First-principles data

r2SCAN-L predicts that Pd3Te2 in Cmcm has a near-Fermi-level density of states (DOS, window half-width ≈ 0.4 eV) of 0.564 states/eV per atom. LDA predicts that a neutral Sn vacancy in In3Sn in P4/mmm (32-atom cell) (remark: doubtful) has a near-Fermi-level density of states (DOS, window half-width ≈ 0.4 eV) of 0.464 states/eV per atom. BEEF-vdW gives Hf5Se7Te3 in P3m1, trigonal a near-Fermi-level density of states (DOS, window half-width ≈ 0.4 eV) of 0.228 states/eV per atom. HSE06 predicts that a neutral Mg-on-Al antisite (site 2 of 2) in MgFeRh4Al2 in P4/mmm (32-atom cell) has a near-Fermi-level density of states (DOS, window half-width ≈ 0.4 eV) of 0.185 states/eV per atom, a spin polarization around the Fermi energy of -7.23 %, a cell spin magnetic moment of 18.44 μ_B and a maximum local spin moment of 3.679 μ_B. BEEF-vdW gives Sr2CoO2Cl2 in I4/mmm a near-Fermi-level density of states (DOS, window half-width ≈ 0.4 eV) of 0.317 states/eV per atom, a spin polarization around the Fermi energy of -73.29 % and a maximum local spin moment of 2.191 μ_B. r2SCAN gives Hf substituting for W in Ta2WN3 in P3 (1 in 6) a near-Fermi-level density of states (DOS, window half-width ≈ 0.4 eV) of 0.309 states/eV per atom. rev-vdW-DF2 predicts that Ge substituting for C in Nb2C in Pnma (1 in 8) has a near-Fermi-level density of states (DOS, window half-width ≈ 0.4 eV) of 0.554 states/eV per atom. r2SCAN gives Ga substituting for In in PtIn2 in Fm-3m (3.85% Ga) a near-Fermi-level density of states (DOS, window half-width ≈ 0.4 eV) of 0.363 states/eV per atom. HSE06+D3(BJ) gives a Ge atom occupying a Te lattice site in PtTe in R-3m, rhombohedral (on 1 of 14 sublattice sites) a near-Fermi-level density of states (DOS, window half-width ≈ 0.4 eV) of 0.367 states/eV per atom. r2SCAN predicts that Sn6Se4S in C2, monoclinic has a near-Fermi-level density of states (DOS, window half-width ≈ 0.4 eV) of 0.310 states/eV per atom. HSE06 predicts that a neutral P-site vacancy in Pt3CaP in I4mm, tetragonal (simulation box of 25 atoms) has a near-Fermi-level density of states (DOS, window half-width ≈ 0.4 eV) of 0.277 states/eV per atom. r2SCAN gives an As atom occupying a Si lattice site (next to 2 Nb, 4 Pd and 3 Ti) in Pd2NbTiSi2 in Pmn2_1, orthorhombic (dopant: As, 25%) (remark: doubtful: the average over energy may be far from the value at the Fermi level itself, and can even change the other way) a near-Fermi-level density of states (DOS, window half-width ≈ 0.4 eV) of 0.570 states/eV per atom.